Calculated properties

Compound; Symmetry; Case; Method; Remark; Result; experiment
K2HCl; P4/mbm, No. 127; with the lattice vectors of Tl2HCl; DFT-PBEsol; -; calculated lowest direct bandgap 3.750 eV; -
spinel Ti2MgO4; -; -; r²SCAN+rVV10; -; "N(E) within ~0.4 eV of EF 0.438 states/eV per atom; near-EF spin polarization 76.14 %; maximum local spin moment 0.805 μ_B"; -
PdNiGeSi; Pmn21; -; DFT (LDA); -; N(E) within ~0.2 eV of EF 0.263 states/eV per atom; -
B3N2P; Cm, No. 8; uniaxially strained by -1.2% along [010]; DFT-PBEsol; -; average volume per atom 8 Å³/atom; -
NbV2TiO8; Pm, No. 6; uniaxially strained by +1.5% along [001]; DFT-PBEsol; -; "lattice constant a 5.802 angstrom; b-axis length 3.830 angstrom; unit cell dimension c 8.891 angstrom; ρ 3.115 g cm⁻³; mean nearest-neighbour distance 1.845 angstrom; shortest Nb–neighbor distance in the first coordination shell 1.839 angstrom"; -
WGeSi; Cm; -; DFT (LDA); -; ΔHf -0.2 eV atom⁻¹; -
AlBN2; P3m1, No. 156; (0001) biaxial strain, ε = -1.5%; DFT-PBEsol; -; "lowest ω_opt(Γ) (< 0 if imaginary) 299.9 cm⁻¹; mean electronic dielectric constant ε∞ 4.949"; -
wurtzite ZnS; -; (0001) biaxial strain, ε = +2.4%; HSE06@PBE; -; calculated Eg 3.0 eV; unstrained ZnS (2H, P63mc): band gap = 3.91 eV (2 K, gap at Gamma)
Sr2SbVO6; Pm, No. 6; uniaxially strained by +2% along [100]; SevenNet-l3i5 (machine-learned potential); -; average volume per atom 16 Å³/atom; -
GeSi2; P-3m1, No. 164; -; DFT-PBEsol; -; "lattice constant a 3.894 angstrom; unit cell dimension c 9.521 angstrom; ρ 3.422 g cm⁻³; mean nearest-neighbour distance 2.362 angstrom; shortest Si–neighbor distance in the first coordination shell 2.349 angstrom; maximum first-shell bond length around silicon 2.388 angstrom"; -
Al2PAs; P3m1; +3% uniaxial strain along [0001], other dimensions held; DFT (LDA); -; "mean nearest-neighbour distance 2.410 angstrom; shortest P–neighbor distance in the first coordination shell 2.395 angstrom; maximum first-shell bond length around phosphorus 2.399 angstrom"; -
MgGe2SnO5; P3m1, No. 156; -; r²SCAN+rVV10; doubtful: so small a gap may close between the k-points; calculated Eg 0.1 eV; -
InGaAsSb; P3m1; +1% biaxial strain in the (0001) plane; DFT-PBE; -; "lattice constant a 4.415 angstrom; unit cell dimension c 7.231 angstrom; ρ 5.187 g cm⁻³; mean nearest-neighbour distance 2.668 angstrom; shortest Sb–neighbor distance in the first coordination shell 2.701 angstrom; maximum first-shell bond length around antimony 2.792 angstrom"; -
Mo3WN4; P-6m2, No. 187; -; DFT-r2SCAN; -; N(E) within ~0.2 eV of EF 0.327 states/eV per atom; -
Li4AsH; I41/a, No. 88; uniaxially strained by -2.25% along [001], zero transverse strain; r²SCAN+D3(BJ)-ATM; -; εs 20; -
GeTe; -; sheet, +3% biaxial strain in its plane; SCAN; -; E_vac − E_CBM 3.6 eV; -